First-principles data

Within PBEsol+D3(BJ), a neutral mercury monovacancy (next to 3 S and 1 Se) in trigonal CdHgSSe [P3m1, No. 156] (supercell size: 36 atoms, reference: pure elements) (remark: doubtful: it includes the strain energy of another functional's geometry) is found to have a defect formation enthalpy ΔHf of 2.64 eV.
Within r2SCAN+rVV10, a neutral germanium monovacancy (site 4 of 7) in monoclinic ordered Ge0.875Si0.125 [Pm, No. 6] (32-atom supercell, Si-rich conditions) is found to have a defect formation enthalpy ΔHf of 2.90 eV.
A neutral Ru vacancy in hcp Ru [P63/mmc] (36-atom cell, from the pure elements) was studied in GFN1-xTB (tight binding), where its defect formation enthalpy ΔHf equals 0.82 eV.
Within rev-vdW-DF2, a neutral iridium monovacancy (site 3 of 3) in orthorhombic Ca2Ir5B4 [Fmmm, No. 69] (supercell size: 44 atoms, reference: pure elements) (remark: doubtful: it includes the strain energy of another functional's geometry) is found to have a defect formation enthalpy ΔHf of 2.98 eV.
Within MS0, a neutral sodium-on-iron antisite in trigonal NaAcFeH6 [P3m1, No. 156] (supercell size: 54 atoms, reference: pure elements) (remark: doubtful: it includes the strain energy of another functional's geometry) is found to have a defect formation enthalpy ΔHf of 2.46 eV.
A neutral tellurium self-interstitial in orthorhombic La5Ge2Te [Fmmm, No. 69] (supercell size: 32 atoms, reference: pure elements) was studied in HSE06 (remark: doubtful: it includes the strain energy of another functional's geometry), where its defect formation enthalpy ΔHf equals -0.45 eV.
Within MS1, a neutral hafnium-on-vanadium antisite in rhombohedral HfTa2VC3 [R3m, No. 160] (supercell size: 28 atoms, reference: pure elements) (remark: doubtful: it includes the strain energy of another functional's geometry) is found to have a defect formation enthalpy ΔHf of -0.61 eV.
A neutral lithium interstitial in trigonal TlHgInCl6 [P312, No. 149] (supercell size: 27 atoms, reference: pure elements) was studied in MACE-MPA-0 (machine-learned potential), where its defect formation enthalpy ΔHf equals -2.26 eV.